Compound	Case	Method	Result
isolated Kr⁰–Mo⁰ atom pair	lowest of the calculated electronic states	scalar-relativistic r2SCAN	HOMO level at 0.3 Å separation -4.37 eV; HOMO level at 0.35 Å separation -4.57 eV; HOMO level at 0.4 Å separation -4.94 eV; HOMO level at 0.45 Å separation -5.64 eV; HOMO level at 0.5 Å separation -4.47 eV; HOMO level at 0.6 Å separation -4.76 eV
an isolated pair of neutral He and Nb atoms	lowest electronic state found	scalar-relativistic r2SCAN	HOMO level at 0.7 Å separation -3.02 eV; HOMO level at 0.8 Å separation -3.01 eV; HOMO level at 0.9 Å separation -3.05 eV; HOMO level at 1 Å separation -3.11 eV; HOMO level at 1.1 Å separation -3.17 eV; HOMO level at 1.2 Å separation -3.22 eV
isolated Ca⁰–I⁰ atom pair	lowest of the calculated electronic states	scalar-relativistic r2SCAN	HOMO level at 1.2 Å separation -3.22 eV; HOMO level at 1.3 Å separation -3.24 eV; HOMO level at 1.4 Å separation -3.03 eV; HOMO level at 1.5 Å separation -3.15 eV; HOMO level at 1.6 Å separation -3.19 eV; HOMO level at 1.8 Å separation -3.14 eV
isolated Mg⁰–As⁰ atom pair	lowest of the calculated electronic states	scalar-relativistic r2SCAN	HOMO level at 1.8 Å separation -4.82 eV; HOMO level at 2 Å separation -4.48 eV; HOMO level at 2.2 Å separation -4.24 eV; HOMO level at 2.4 Å separation -4.23 eV
isolated Ni⁰–Te⁰ atom pair	lowest of the calculated electronic states	scalar-relativistic r2SCAN	HOMO level at 1.3 Å separation -5.27 eV; HOMO level at 1.4 Å separation -5.68 eV; HOMO level at 1.5 Å separation -5.64 eV; HOMO level at 1.6 Å separation -5.56 eV; HOMO level at 1.8 Å separation -5.42 eV; HOMO level at 2 Å separation -5.24 eV
isolated Al⁰–Mo⁰ atom pair	lowest of the calculated electronic states	scalar-relativistic r2SCAN	HOMO level at 1.1 Å separation -3.51 eV; HOMO level at 1.2 Å separation -3.73 eV; HOMO level at 1.3 Å separation -3.94 eV; HOMO level at 1.4 Å separation -4.26 eV; HOMO level at 1.5 Å separation -4.20 eV; HOMO level at 1.6 Å separation -4.04 eV
isolated Cr⁰–Te⁰ atom pair	lowest of the calculated electronic states	scalar-relativistic r2SCAN	HOMO level at 1.3 Å separation -4.93 eV; HOMO level at 1.4 Å separation -4.66 eV; HOMO level at 1.5 Å separation -4.44 eV; HOMO level at 1.6 Å separation -4.28 eV; HOMO level at 1.8 Å separation -4.24 eV; HOMO level at 2 Å separation -4.37 eV
isolated B⁰–Zr⁰ atom pair	lowest of the calculated electronic states	scalar-relativistic r2SCAN	HOMO level at 1.5 Å separation -3.82 eV; HOMO level at 1.6 Å separation -3.66 eV; HOMO level at 1.8 Å separation -4.22 eV
isolated Cu⁰–Ba⁰ atom pair	lowest of the calculated electronic states	scalar-relativistic r2SCAN	HOMO level at 0.3 Å separation -2.68 eV; HOMO level at 0.35 Å separation -2.76 eV; HOMO level at 0.4 Å separation -2.13 eV; HOMO level at 0.45 Å separation -3.29 eV; HOMO level at 0.5 Å separation -3.28 eV; HOMO level at 0.6 Å separation -2.66 eV
an isolated pair of neutral Al and V atoms	lowest electronic state found	scalar-relativistic r2SCAN	HOMO level at 1.6 Å separation -3.50 eV; HOMO level at 1.8 Å separation -3.75 eV; HOMO level at 2 Å separation -3.54 eV; HOMO level at 2.2 Å separation -3.44 eV
isolated Li⁰–C⁰ atom pair	lowest of the calculated electronic states	scalar-relativistic r2SCAN	HOMO level at 1.2 Å separation -4.05 eV; HOMO level at 1.3 Å separation -4.43 eV; HOMO level at 1.4 Å separation -4.65 eV; HOMO level at 1.5 Å separation -4.78 eV
isolated Kr⁰–I⁰ atom pair	lowest of the calculated electronic states	scalar-relativistic r2SCAN	HOMO level at 3.5 Å separation -6.88 eV
homonuclear pair of neutral palladium atoms in isolation	lowest of the calculated electronic states	scalar-relativistic r2SCAN	HOMO level at 0.8 Å separation -5.13 eV; HOMO level at 0.9 Å separation -5.14 eV; HOMO level at 1 Å separation -5.32 eV; HOMO level at 1.1 Å separation -5.52 eV; HOMO level at 1.2 Å separation -4.58 eV; HOMO level at 1.3 Å separation -3.80 eV
an isolated pair of neutral Al and Pb atoms	lowest electronic state found	scalar-relativistic r2SCAN	HOMO level at 0.6 Å separation -2.35 eV; HOMO level at 0.7 Å separation -3.61 eV; HOMO level at 0.8 Å separation -6.70 eV; HOMO level at 0.9 Å separation -6.69 eV; HOMO level at 1 Å separation -6.22 eV; HOMO level at 1.1 Å separation -5.86 eV
isolated He⁰–Sb⁰ atom pair	lowest of the calculated electronic states	scalar-relativistic r2SCAN	HOMO level at 0.8 Å separation -5.31 eV; HOMO level at 0.9 Å separation -5.12 eV; HOMO level at 1 Å separation -4.98 eV; HOMO level at 1.1 Å separation -4.86 eV; HOMO level at 1.2 Å separation -4.76 eV; HOMO level at 1.3 Å separation -4.67 eV
an isolated pair of neutral B and Kr atoms	lowest electronic state found	scalar-relativistic r2SCAN	HOMO level at 0.4 Å separation -3.13 eV; HOMO level at 0.45 Å separation -3.11 eV; HOMO level at 0.5 Å separation -3.09 eV; HOMO level at 0.6 Å separation -3.39 eV; HOMO level at 0.7 Å separation -3.25 eV; HOMO level at 0.8 Å separation -3.58 eV
an isolated pair of neutral Be and In atoms	lowest electronic state found	scalar-relativistic r2SCAN	HOMO level at 0.4 Å separation -5.14 eV; HOMO level at 0.45 Å separation -5.27 eV; HOMO level at 0.5 Å separation -5.40 eV; HOMO level at 0.6 Å separation -4.89 eV; HOMO level at 0.7 Å separation -5.93 eV; HOMO level at 0.8 Å separation -5.79 eV
isolated Be⁰–Tl⁰ atom pair	lowest of the calculated electronic states	scalar-relativistic r2SCAN	HOMO level at 0.15 Å separation -5.90 eV; HOMO level at 0.2 Å separation -5.86 eV; HOMO level at 0.25 Å separation -5.78 eV; HOMO level at 0.3 Å separation -5.54 eV; HOMO level at 0.35 Å separation -5.29 eV; HOMO level at 0.4 Å separation -5.16 eV
isolated Nb⁰–Ag⁰ atom pair	lowest of the calculated electronic states	scalar-relativistic r2SCAN	HOMO level at 2.2 Å separation -3.84 eV; HOMO level at 2.4 Å separation -3.85 eV
isolated Cu⁰–Ga⁰ atom pair	lowest of the calculated electronic states	scalar-relativistic r2SCAN	HOMO level at 1.2 Å separation -4.37 eV; HOMO level at 1.3 Å separation -4.15 eV; HOMO level at 1.4 Å separation -4.28 eV; HOMO level at 1.5 Å separation -4.37 eV; HOMO level at 1.6 Å separation -4.46 eV; HOMO level at 1.8 Å separation -4.59 eV
an isolated pair of neutral Zn and Bi atoms	lowest electronic state found	scalar-relativistic r2SCAN	HOMO level at 0.8 Å separation -2.06 eV; HOMO level at 0.9 Å separation -5.49 eV; HOMO level at 1 Å separation -6.66 eV; HOMO level at 1.1 Å separation -6.26 eV; HOMO level at 1.2 Å separation -6.10 eV; HOMO level at 1.3 Å separation -5.78 eV
isolated He⁰–Tc⁰ atom pair	lowest of the calculated electronic states	scalar-relativistic r2SCAN	HOMO level at 0.3 Å separation -4.61 eV; HOMO level at 0.35 Å separation -4.63 eV; HOMO level at 0.4 Å separation -4.69 eV; HOMO level at 0.45 Å separation -4.78 eV; HOMO level at 0.5 Å separation -4.68 eV; HOMO level at 0.6 Å separation -4.47 eV
isolated Sc⁰–Sb⁰ atom pair	lowest of the calculated electronic states	scalar-relativistic r2SCAN	HOMO level at 0.6 Å separation -3.67 eV; HOMO level at 0.7 Å separation -3.21 eV; HOMO level at 0.8 Å separation -3.75 eV; HOMO level at 0.9 Å separation -4.60 eV; HOMO level at 1 Å separation -4.53 eV; HOMO level at 1.1 Å separation -4.29 eV
isolated O⁰–Te⁰ atom pair	lowest of the calculated electronic states	scalar-relativistic r2SCAN	HOMO level at 1.1 Å separation -4.78 eV; HOMO level at 1.2 Å separation -4.85 eV; HOMO level at 1.3 Å separation -5.02 eV; HOMO level at 1.4 Å separation -5.23 eV; HOMO level at 1.5 Å separation -5.46 eV; HOMO level at 1.6 Å separation -5.70 eV
isolated Mo⁰–In⁰ atom pair	lowest of the calculated electronic states	scalar-relativistic r2SCAN	HOMO level at 2.4 Å separation -3.53 eV; HOMO level at 2.6 Å separation -3.50 eV
isolated Se⁰–Sb⁰ atom pair	lowest of the calculated electronic states	scalar-relativistic r2SCAN	HOMO level at 0.7 Å separation -2.66 eV; HOMO level at 0.8 Å separation -2.47 eV; HOMO level at 0.9 Å separation -2.45 eV; HOMO level at 1 Å separation -2.53 eV; HOMO level at 1.1 Å separation -2.65 eV; HOMO level at 1.2 Å separation -2.77 eV
isolated Br⁰–I⁰ atom pair	lowest of the calculated electronic states	scalar-relativistic r2SCAN	HOMO level at 1.3 Å separation -4.54 eV; HOMO level at 1.4 Å separation -4.69 eV; HOMO level at 1.5 Å separation -4.87 eV; HOMO level at 1.6 Å separation -5.07 eV; HOMO level at 1.8 Å separation -5.51 eV; HOMO level at 2 Å separation -5.95 eV
isolated Cd⁰–I⁰ atom pair	lowest of the calculated electronic states	scalar-relativistic r2SCAN	HOMO level at 0.35 Å separation -6.08 eV; HOMO level at 0.4 Å separation -6.14 eV; HOMO level at 0.45 Å separation -5.60 eV; HOMO level at 0.5 Å separation -4.23 eV; HOMO level at 0.6 Å separation -4.54 eV; HOMO level at 0.7 Å separation -3.18 eV
isolated Mo⁰–Cd⁰ atom pair	lowest of the calculated electronic states	scalar-relativistic r2SCAN	HOMO level at 2.4 Å separation -4.08 eV; HOMO level at 2.6 Å separation -4.18 eV; HOMO level at 2.8 Å separation -4.28 eV
isolated Zr⁰–Ba⁰ atom pair	lowest of the calculated electronic states	scalar-relativistic r2SCAN	HOMO level at 2.4 Å separation -2.43 eV; HOMO level at 2.6 Å separation -2.92 eV
isolated Sc⁰–Cr⁰ atom pair	lowest of the calculated electronic states	scalar-relativistic r2SCAN	HOMO level at 0.5 Å separation -2.57 eV; HOMO level at 0.6 Å separation -2.86 eV; HOMO level at 0.7 Å separation -3.03 eV; HOMO level at 0.8 Å separation -3.38 eV; HOMO level at 0.9 Å separation -5.45 eV; HOMO level at 1 Å separation -4.35 eV
isolated Sb⁰–Hg⁰ atom pair	lowest of the calculated electronic states	scalar-relativistic r2SCAN	HOMO level at 1.5 Å separation -5.18 eV; HOMO level at 1.6 Å separation -5.04 eV; HOMO level at 1.8 Å separation -4.83 eV; HOMO level at 2 Å separation -4.67 eV; HOMO level at 2.2 Å separation -4.53 eV; HOMO level at 2.4 Å separation -4.44 eV